Calculated properties

gaseous CH2F, name: fluoromethyl radical
functional: G0W0@ωB97X-D3(BJ)//ωB97X-D3(BJ)
remark: not checked against measurements
electron binding energy of occupied level 7, numbered downward from the highest with degenerate levels taken together: 18.2 eV
electron binding energy of occupied level 8, numbered downward from the highest with degenerate levels taken together: 22.4 eV
electron binding energy of occupied level 9, numbered downward from the highest with degenerate levels taken together: 23.5 eV
electron binding energy of occupied level 10, numbered downward from the highest with degenerate levels taken together: 38.6 eV

amorphous indium-zinc oxide (5:1 In:Zn), H atom (neighbours In at 1.77 Å (which has 5 O), In at 2.28 Å (6 O); nearest O at 2.25 and 2.55 Å) at an O vacancy holding two H (charge 0; as two H on metals; the missing O was bonded to 2 In and 1 Zn; nearest metals Zn at 1.9 Å, In at 2.2 Å, In at 2.4 Å, Zn at 3.2 Å and In at 3.4 Å)
functional: LAK on r²SCAN geometries
remark: such values missed their lab check, which had only other elements; a learned potential made the glass; the structure isn't a minimum in HSE06
²H C_Q: 0.048 MHz
EFG asymmetry parameter η: 0.40

wurtzite AlN [P63mc], Ge on Al's site next to Li on Al's site, charge +1, spin 1, about C1 symmetry, nucleus: N with 3 Al at 1.89 to 1.92 Å and 1 Li at 2.17 Å, with the most spin
functional: HSE06
remark: the ground state is unsure
l = 1 component of the spin population in the atom's PAW sphere: 0.501 electrons

isolated Co atom on Cu(111) precovered with 1/4 monolayer of C
functional: r²SCAN+rVV10
remark: this method missed its lab check on metal adatoms; the adatom is metastable, as it's lower once it enters or rearranges the surface; functionals disagree on its spin; the added element's arrangement is assumed
E_ad, free-atom reference (negative for exothermic adsorption): -5.896 eV

La/Al co-doped BaTiO3 perovskite (1 La replacing Ba and 1 Al replacing Ti per 8 f.u.), single SQS realization in space group R3m, no external stress, a ≤ b ≤ c in the pseudocubic frame
functional: PBEsol on r²SCAN+rVV10 geometries
remark: not checked against measurements
⟨Z*_aa⟩ of Ba: 2.81 e
average Born effective charge of Ba along the b axis: 2.81 e
mean cc component of the Born effective charge tensor of Ba: 2.81 e
⟨Z*_aa⟩ of La: 4.27 e
average Born effective charge of La along the b axis: 4.27 e
mean cc component of the Born effective charge tensor of La: 4.27 e

pseudomorphic Si0.5Ge0.5 on Si(001), Si atom (bonded to 2 Si at 2.35 to 2.41 Å and 1 Ge at 2.40 Å; 2.1 Å from the defect's centre; 6.2 Å into the Si0.5Ge0.5 from the interface) at a Ge vacancy (charge -1; spin moment 1 μB; 4.9 Å into the Si0.5Ge0.5 from the interface) in a stack
functional: PBEsol ΔSCF on HSE06 geometries
remark: atoms' shifts narrowly missed their lab check; one small model of the interface; the frozen core made Si's shifts 12% too large in test molecules
initial-state contribution to the Si 2p core-level shift relative to the same atom without the defect: -0.31 eV
final-state contribution to the Si 2p core-level shift relative to the same atom without the defect: -0.39 eV

cubic Y2O3 [Ia-3], Ni on Y's site, charge -2, spin 1/2, on the Y site with 6 O at a mean 2.28 Å, about C1 symmetry, nucleus: Ni with 3 O at 2.01 to 2.06 Å, part of the defect and with the most spin
functional: DD-PBE0 on HSE06 geometries
Voronoi spin population of the atom: 1.024 electrons

single Re adatom on bare C54-TiSi2(001), no reaction with the surface
functional: r²SCAN+rVV10
remark: this method missed its lab check; rests on an intact structure that is metastable against reacting with the surface; the thin slab distorts; the surface is metastable, as it has a lower form
−E_ads, relative to the free atom (positive for stable adsorption): 5.61 eV

unsupported 6-cation-layer ZrO2 (001) slab cleaved from the monoclinic P21/c phase, 2×1 cell, bare, 1 Nb on Zr sites and 1 N on O sites per 54 Å² cell, dopants in the middle layers
functional: r²SCAN+rVV10
remark: not checked against measurements
mean effective coordination number (ECoN) of Nb: 5.4
average nearest-neighbor bond length of Nb: 2.023 Å
average Bader effective charge of Nb: 2.72 e
average number of cation neighbors of N: 4
average nearest-neighbor bond length of N: 2.190 Å
average Bader effective charge of N: -1.55 e

vapor-phase conversion of WCl6 to W(CH3C(O)O)Cl5 by protonolysis with CH3C(O)OH (byproduct HCl)
functional: transition-state theory with Eckart tunneling on r²SCAN-D4//ωB97X-D3(BJ)
remark: the same calculation in ωB97M-V missed its lab check on rates; part of the path wasn't followed, so the barrier may be higher
log₁₀[k_∞(100 °C)/(cm³ molec⁻¹ s⁻¹)]: -26.0
log₁₀[k_∞(200 °C)/(cm³ molec⁻¹ s⁻¹)]: -23.6
log₁₀[k_∞(300 °C)/(cm³ molec⁻¹ s⁻¹)]: -22.0
log₁₀[k_∞(400 °C)/(cm³ molec⁻¹ s⁻¹)]: -20.8

H-covered Ge(110), reaction GeH3SiH3(g) + H* → SiH3* + GeH4(g) (exchange with a surface group; the two bonds swap partners) at a surface Ge atom, 1.36 nm² surface cell
functional: r²SCAN+rVV10
zero-point correction to E_a from the adsorbed state: -0.05 eV
ΔE_ZPE of the TS with respect to the separated reactants: -0.03 eV
zero-point energy correction to the adsorption energy before reaction: 0.02 eV
zero-point correction to ΔE_rxn, from the separated reactants to the separated products: 0.00 eV

amorphous gallium-zinc oxide (2:1 Ga:Zn), O atom (bonded to 2 Ga and 1 Zn; 3.82 Å from the defect) at interstitial H (charge +1; as a hydroxyl; nearest metals Ga at 2.4 Å, Zn at 2.5 Å, Zn at 2.6 Å, Ga at 2.7 Å and Ga at 3.0 Å)
functional: HSE06 on r²SCAN geometries
remark: such values missed their lab check; a learned potential made the glass; includes a lasting rearrangement of the glass
oxygen-17 quadrupolar coupling C_Q: 5.04 MHz

rutile GeO2 [P42/mnm], Y_Ge, net magnetization 1 μB (q = 0), 0 μB (q = -1)
functional: HISS + one-dimensional multiphonon theory with HSE06 coupling
remark: from an extrapolated curve; near or past the s-wave limit, so it only shows fast capture; such values missed their lab check badly, and real capture can be far faster
σ_p(T = 300 K) for direct multiphonon capture of a hole at a defect of charge -1: 4.8e-13 cm²

amorphous In-Ga-Zn oxide (In:Ga:Zn = 2:3:1), Zn atom (bonded to 4 O; to 5 O without the defect; 3.85 Å from the defect) at an O vacancy (charge +2; the missing O was bonded to 1 In and 2 Ga; nearest metals Ga at 2.2 Å, In at 2.2 Å, Ga at 2.8 Å, Zn at 3.0 Å and In at 3.1 Å)
functional: r²SCAN
remark: not checked against measurements; a learned potential made the glass; without the cell's charged background, about 0.2 eV higher per unit of positive charge; with the core hole its sign may differ
initial-state Zn 1s core-level binding energy shift relative to the Zn average in the defect-free film: 0.07 eV
initial-state Zn 1s core-level shift (CLS) from the same atom's binding energy in the pristine structure: 0.32 eV

wurtzite GaN, (F_i + Zn_Ga) complex, lowest-energy structure taken separately for each charge
functional: r²SCAN
remark: the pair may not be bound; not checked against measurements
(1−/2−) defect level above the top of the valence band: 0.94 eV
shift per unit pressure of the (-1/-2) defect level measured from the valence band edge, E_T − E_V: -5 meV/GPa
pressure coefficient of the energy separation from the (-1/-2) level up to the CBM: 41 meV/GPa

2H-MoTe2 (P63/mmc) with Ta on 2% of the Mo sites (2.6×10²⁰ cm⁻³), bulk layered crystal, periodic array of neutral dopants, at the undoped r2SCAN+rVV10 lattice
functional: r²SCAN on r²SCAN+rVV10 geometries
remark: not checked against measurements
change in the Fermi level's distance below the VBM on including SOC (rigid bands of the undoped host holding as many holes): -0.013 eV

luzonite Ga3AlAs4 [P-43m], Ru_Al, ordered alloy, under the most favorable growth conditions for the defect, Δμ_Ru = -0.6 eV and Δμ_Al = -0.88 eV relative to the elemental phases
functional: r²SCAN with HSE06 band edges
remark: not checked against measurements
formation energy at the VBM for charge state +2: 2.08 eV
formation energy at the VBM for charge state +1: 1.50 eV
formation energy at the VBM for charge state 0: 2.33 eV
formation energy at the VBM for charge state -1: 3.58 eV
formation energy at the VBM for charge state -2: 5.17 eV
ΔH_f (E_F = E_VBM + E_g/2): 2.33 eV

a free-standing (100) film of 6 cation layers cut from polar orthorhombic (Pca21) HfO2, polar axis c, 1×2 cell, bare, doped with 1 Be for Hf and 1 O vacancy per 51 Å² cell, dopants in the outermost cation layer
functional: PBEsol on r²SCAN+rVV10 geometries
remark: the same calculation in r2SCAN+rVV10 missed its lab check; the doped film is only metastable; the doped film is only metastable with the dopants in the middle; includes a rearrangement of a face with the dopants in the middle
E_seg(Be) vs. slab center, negative means segregation is favored: -1.760 eV per Be

Rh [Fm-3m], [1-10] step on the (110) surface, no reconstruction, monolayer-high, from the (5 5 -1) vicinal surface with 9.4 Å wide terraces
functional: LDA on rescaled PBEsol geometries
remark: rough, as it depends on the slab's thickness; such dipoles came out smaller than the few measured ones
step dipole moment per repeat unit (positive when it reduces the work function): -0.053 D

amorphous Ga-Zn oxide (Ga:Zn = 5:1), O atom (bonded to 3 Ga; 3.58 Å from the defect) at an O vacancy holding one H (charge -1; as H on metal; the missing O was bonded to 3 Ga; nearest metals Ga at 1.6 Å, Ga at 1.7 Å, Ga at 2.2 Å, Ga at 3.2 Å and Ga at 3.3 Å)
functional: HSE06 on r²SCAN geometries
remark: such values missed their lab check; a learned potential made the glass; metals trap two of the electrons
oxygen-17 quadrupolar coupling C_Q: -4.75 MHz

W(110), with half a layer of O in threefold hollows (2×1), N atom (in H3N2; bonded to H and N, and to 2 W of the surface) of the adsorbed product of the step N2H4 → NHNH2* + H* (N2H4 dissociates at a bond to H), coverage 0.88 per nm²
functional: r²SCAN on r²SCAN+rVV10 geometries
remark: the product may have lower forms
net Bader charge of the nitrogen atom in the ground state: -0.88 e
final-state Bader charge of N, including the core-hole charge: -0.93 e
number of electrons gained by the adsorbate on core-hole formation from Bader analysis, which overestimates the charge transfer: 0.56

β-Si3N4 (0001) slab with 6.0 surface NH2 and 6.0 surface NH per square nanometer, etch step (*N)2(*NH)SiF + HF(g) + HF(g) → (*N)2SiF2···*NH2 + HF(g) (HF adding across the Si-N back bond (to *NH), with a second HF as the proton's relay), 1.50 nm² surface cell
functional: r²SCAN+rVV10
remark: not checked against measurements
overall reaction energy, separated reactants to separated products: 0.05 eV
ΔE_rxn (separated reactants → adsorbed products, before desorption): -0.71 eV
E_des(product): 0.76 eV

zinc-blende GaAs, (Si_Ga + Be_Ga) complex, charge 0, Cs symmetry, local vibrational mode: the 4th highest of 6
functional: r²SCAN
ν_harm: 373 cm-1
harmonic frequency with the defect's ²⁸Si replaced by ³⁰Si: 363 cm-1

bulk CuCl [F-43m], etch reaction CuCl(s) + PMe3(g) → CuCl(PMe3)(g)
functional: r²SCAN+rVV10
total reaction energy per atom removed: -0.01 eV

diffusion of the pair of substitutional Cl and a vacancy on N sites along the (11-22) twin boundary in WC-type TaN
functional: PBEsol
remark: not checked against measurements; not relaxed in its magnetic state
lowest activation energy for migration along the boundary minus that in the bulk: -0.63 eV
migration barrier in the easiest direction minus the bulk's, plus the segregation energy: -5.64 eV

corundum (Al2O3), (Y_Al + Hf_Al) complex, charge -1, atom: Y with 6 O at 2.08 to 2.36 Å, part of the defect
functional: PBEsol ΔSCF on r²SCAN geometries
remark: such values missed their lab check, which had only other elements
Y 3d core-level shift with respect to Y_Al in the 0 charge state: -1.72 eV

RuAl [Pm-3m], Bi diffusion by exchange with a vacancy, occupying the Ru lattice site, associated with a missing Ru atom
functional: optB86b-vdW on r²SCAN geometries
remark: not checked against measurements; may not be converged with the cell's size
E_b(solute–vacancy), with E_b > 0 for attraction: 0.28 eV

(2×1)-reconstructed Si0.5Ge0.5(100) surface with each dimer atom terminated by one chlorine atom, etch step (*Si)GeCl3 + *Ge-Cl → *Si + *Ge + GeCl4(g) (GeCl4 leaving, with a neighbour's Cl; once the site has reacted with 2 Cl2), at the Ge that starts bonded to Cl at 2.18, Cl at 2.18, Cl at 2.19, Cl at 2.78 and Si at 2.53 Å, whose 2.53 Å bond breaks, 1.22 nm² cell
functional: r²SCAN+rVV10
remark: includes the strain of a crowded layer; its k-points omit Γ, so the gap may be too wide; one random arrangement of the alloy
energy of the highest occupied state of the initial slab, referenced to vacuum: -6.57 eV
slab LUMO energy vs. vacuum before the reaction step: -5.03 eV

clean (110) surface of molybdenum, surface Mo atom (bonded to 10 Mo, and to O of the adsorbate; 0.1 Å above the adsorbate-free surface's top heavy atom; one of 2 alike) beside intact adsorbed (3-aminopropyl)triethoxysilane, at a coverage of 0.65/nm²
functional: r²SCAN+rVV10
Mo-Mo bond length (min): 2.70 Å
upper end of the Mo–Mo bond-length range: 3.17 Å
molybdenum–oxygen bond distance to the adsorbate: 2.27 Å

C [Fd-3m], (v_C + Ge_C) complex, spin-1/2 defect with charge +1, near-C_2h configuration
functional: DD-PBE0 on HSE06 geometries
net spin magnetization summed over all C sites: 1.01 electrons
net spin magnetization summed over all Ge sites: -0.01 electrons

a-InGaZnO4 with 6.9 surface OH sites per nm², band of the O-H stretch of hydrogen-bonded OH bonded to Ga and Hf (one mode per cell) at the reacting site after the step O-HfCl3* + H2O → O-HfCl2(OH)* + HCl (earlier: HfCl4 binds at O-H and loses Cl as HCl), cell area 1.2 nm²
functional: r²SCAN+rVV10
remark: such values missed their lab check in r2SCAN+rVV10; one small patch, and a learned potential made the glass; other bonds also changed, which the equation doesn't show; the product may have lower forms; rough for a hydrogen-bonded group
Morse estimate of the anharmonic vibrational wave number: 3363 cm-1

amorphous indium-gallium oxide (1:2 In:Ga), O atom (bonded to 1 In and 2 Ga; 2.80 Å from the defect) at an O vacancy (charge 0; the missing O was bonded to 2 In and 1 Ga; nearest metals Ga at 1.5 Å, In at 1.8 Å, In at 2.3 Å, Ga at 3.4 Å and Ga at 3.4 Å)
functional: r²SCAN
remark: such values missed their lab check; a learned potential made the glass
oxygen-17 quadrupolar coupling C_Q: 6.05 MHz
EFG asymmetry parameter η: 0.73